Computed values

F-terminated Ge(110) (one F per surface Ge atom), etch step (*Ge)(*GeF)2GeF + H2O(g) → (*Ge)(*GeF)GeF(OH) + *GeHF (H2O breaking the Ge-Ge chain bond), 1.36 nm² slab model | r2SCAN+rVV10 (remark: its k-points omit Γ, so the gap may be too wide) | calculated band gap of the thin slab before the reaction step, including surface states: 2.07 eV | calculated thin-slab energy gap with the products still on the surface, taking surface states into account: 1.98 eV
hydroxylated α-Al2O3(0001) surface bearing 15.3 bridging OH per nm², reaction O-H* + Ti(C5Me5)(OMe)3 → O-Ti(C5Me5)(OMe)2* + MeOH (first ligand exchange), lateral cell size 1.37 nm² | r2SCAN+rVV10 (remark: other bonds change too) | calculated gap between the highest occupied and lowest unoccupied levels of the reacted thin slab (surface states included, any gaseous product removed): 3.26 eV
α-cristobalite SiO2(101) slab with 4.9 single Si–OH groups per square nanometer of surface, reaction O-SiH(NMe2)2* + Me2NNH2 → O-SiH(NMe2)(NHNMe2)* + HNMe2 (co-reactant's ligand exchange; following O-H* + SiH(NMe2)3 → O-SiH(NMe2)2* + HNMe2; the grafted Si is bonded to one O of the surface), lateral cell size 1.63 nm² | HSE06-D3(BJ)//r2SCAN+rVV10 | calculated thin-slab band gap including surface states before the reaction: 5.27 eV | top of the slab's occupied states referenced to vacuum before the step: -6.13 eV | lowest unoccupied energy level of the starting slab with respect to vacuum: -0.86 eV | calculated gap between the highest occupied and lowest unoccupied levels of the reacted thin slab (surface states included, any gaseous product removed): 5.52 eV | position of the slab's highest filled level on the vacuum scale following the reaction and release of any volatile product: -6.42 eV | slab ε_LUMO referenced to the vacuum level (after the step, any evolved gas removed): -0.90 eV
clean (10-10) facet of AlN, etch step CH2F2(g) → CH2 (on 1 N) + 2 F (each on 1 Al), with the surface's Al-N formed, and Al-N parted (CH2F2 breaking its C-F bond), 0.93 nm² slab model | HSE06-D3(BJ)//r2SCAN+rVV10 (remark: crowded by its periodic images) | calculated band gap of the thin slab before the reaction step, including surface states: 3.89 eV | highest occupied orbital energy of the initial slab on the absolute vacuum scale: -6.34 eV | pre-reaction lowest unoccupied energy level of the slab with respect to vacuum: -2.45 eV | calculated E_gap (thin slab, incl. surface states, TS): 2.49 eV | calculated thin-slab energy gap with the products still on the surface, taking surface states into account: 3.98 eV
otherwise H-terminated Si(001)-(2×1), reaction CH3* + H* → CH4(g) (recombinative desorption) at facing atoms of two dimer rows (Si-CH3 and Ge-H), lateral cell size 2.36 nm² | HSE06-D3(BJ)//r2SCAN+rVV10 (remark: its k-points omit Γ, so the gap may be too wide) | calculated thin-slab band gap including surface states before the reaction: 2.41 eV | top of the slab's occupied states referenced to vacuum before the step: -5.54 eV | lowest unoccupied energy level of the starting slab with respect to vacuum: -3.13 eV | calculated energy gap of the thin slab including surface states at the reaction's saddle point: 1.46 eV | calculated gap between the highest occupied and lowest unoccupied levels of the reacted thin slab (surface states included, any gaseous product removed): 1.39 eV | position of the slab's highest filled level on the vacuum scale following the reaction and release of any volatile product: -5.30 eV
bare Si(100), with buckled dimers (p(2×2)), reaction SiH2(NHtBu)2 → SiH2(NHtBu)* + NHtBu* (dissociative adsorption), 1.18 nm² cell | HSE06-D3(BJ)//r2SCAN+rVV10 (remark: its k-points omit Γ, so the gap may be too wide) | calculated thin-slab band gap including surface states before the reaction: 0.80 eV | top of the slab's occupied states referenced to vacuum before the step: -5.50 eV | lowest unoccupied energy level of the starting slab with respect to vacuum: -4.70 eV | calculated E_LUMO − E_HOMO of the thin slab with the products on the surface (surface states counted): 0.96 eV
(0001)-oriented β-Si3N4 capped with F and NH at respective areal densities of 6.0 and 6.0 per nm², etch step (*N)2(*NH)SiF + FNO(g) → (*N)2SiF2 + *NH(NO) (FNO breaking the Si-N back bond (to *NH)), 1.50 nm² slab model | HSE06-D3(BJ)//r2SCAN+rVV10 (remark: one edge is a state of the slab's back) | calculated band gap of the thin slab before the reaction step, including surface states: 4.98 eV | highest occupied orbital energy of the initial slab on the absolute vacuum scale: -6.93 eV | pre-reaction lowest unoccupied energy level of the slab with respect to vacuum: -1.95 eV | calculated thin-slab energy gap with the products still on the surface, taking surface states into account: 4.44 eV
amorphous Si2N2O with 1.7 NH2, 3.4 OH and 3.4 NH per nm², etch step (*N)(*O)2Si(NH2) + HF(g) + H2O(g) → (*O)2SiF(NH2) + *NH + H2O(g) (HF breaking the Si-N back bond, with H2O as the proton's relay), at the Si that starts bonded to O at 1.63, O at 1.64, N at 1.71 and N at 1.72 Å, whose 1.72 Å bond breaks, 1.18 nm² cell | HSE06-D3(BJ)//r2SCAN+rVV10 (remark: its edge-sharing tetrahedra may be unusually reactive; one patch of a glass that a learned potential made; one site of one small amorphous model; the surface is metastable, as it has a lower form) | calculated electronic band gap of the thin slab model at the end of the step, including surface states, with any evolved gas removed: 5.21 eV | highest occupied eigenvalue of the reacted slab, referenced to the vacuum level, with no gas-phase products present: -6.21 eV | position of the slab's lowest empty electronic level after the step and loss of any gaseous product (vacuum level set to zero): -1.00 eV